Calculated properties

NbVO₅ (P2₁/m, #11) / r²SCAN / me*: 2.10 m0
Ir3Co (R-3m), (11-20) surface, 6.7 Å film / HSE (remark: doubtful) / E_vac − EF: 4.5 eV